Compound, Case, Functional, Remark, Result
amorphous InGaO_x (In/Ga = 3/1), metal with a share of the trapped electrons at an O vacancy holding one H (charge -1; with two electrons trapped on metals), LAK ΔSCF on r2SCAN geometries, not checked against measurements; a learned potential made the glass; most sites may ionize in a larger cell; some sites include a lasting rearrangement of the glass; most sites are probably less stable than at charge +1, "intersite spread in the chemical shift of the In 3d photoelectron binding energy (1σ, restricted to the 11 sites where that atom is In) 0.31 eV"
amorphous InGaZnO4 quenched at 270 K/ps, metal with a share of the trapped electrons at an O vacancy holding one H (charge -1; with two electrons trapped on metals), r2SCAN ΔSCF, not checked against measurements; a learned potential made the glass; most sites may ionize in a larger cell; some sites aren't minima in HSE06; most sites include a lasting rearrangement of the glass; most sites are probably less stable than at charge +1, "intersite spread in the chemical shift of the In 3d photoelectron binding energy (1σ, restricted to the 25 sites where that atom is In) 0.39 eV"
amorphous In-Ga-Zn-O (In:Ga:Zn = 1:1:2), metal atom (of those within 4 Å) whose 1s level changes most at an O vacancy (charge +2), LAK ΔSCF on r2SCAN geometries, not checked against measurements; a learned potential made the glass; most sites include a lasting rearrangement of the glass, "intersite spread in the chemical shift of the In 3d photoelectron binding energy (1σ, restricted to the 6 sites where that atom is In) 0.40 eV"
amorphous In-Ga-Zn-O (In:Ga:Zn = 5:1:3), nearest metal to an H on metal at an O vacancy holding one H (charge +1), LAK ΔSCF on r2SCAN geometries, not checked against measurements; a learned potential made the glass; some sites aren't minima in HSE06; some sites include a lasting rearrangement of the glass, "intersite spread in the chemical shift of the In 3d photoelectron binding energy (1σ, restricted to the 6 sites where that atom is In) 0.31 eV"